DFT results

PBEsol ΔSCF on r2SCAN+rVV10 geometries run on clean Ru(0001), surface Ru atom (bonded to 9 Ru, and to Ga of the adsorbate; level with the adsorbate-free surface's top heavy atom; one of 3 alike) beside the adsorbed product of the step GaMe3 → GaMe2* + Me*, surface coverage 0.99 nm⁻² (remark: its lab check passed, but had no case like this; the product may have lower forms) finished: core-level Ru 3d5/2 binding energy (from the Fermi level, calibrated to one measured line) = 279.69 eV, core-level Ru 3d5/2 binding-energy shift (relative to the substrate's own line) = -0.31 eV
RPBE ΔSCF on r2SCAN+rVV10 geometries run on bare RuAl(110), surface Ru atom (bonded to 6 Al and 4 Ru, and to Br of the adsorbate; 0.1 Å above the adsorbate-free surface's top heavy atom; one of 2 alike) beside adsorbed atomic Br, coverage 1.00 per nm² (remark: its lab check passed, but had no case like this; its calibration, in a metal, may not carry over) finished: core-level Ru 3d5/2 binding energy (from the Fermi level, calibrated to one measured line) = 278.76 eV